Al2InGa5As7Sb [Pm]
functional: MACE-MPA-0 (machine-learned potential)
formation enthalpy: -0.3 eV/atom

fluorite titanium(IV) oxide
functional: vdW-DF-C09
formation enthalpy: -3.2 eV/atom
experiment: TiO2 (phase not stated): formation enthalpy -938.7 kJ/mol (298 K)

NbW$_2$S$_5$Te [P3m1]
functional: r2SCAN+D3(BJ)
formation enthalpy: -0.9 eV/atom

TiN (titanium(III) nitride) [Pm-3m]
functional: r2SCAN meta-GGA
formation enthalpy: -0.9 eV/atom
experiment: TiN (cubic, Fm-3m): formation enthalpy -338 kJ/mol (298 K)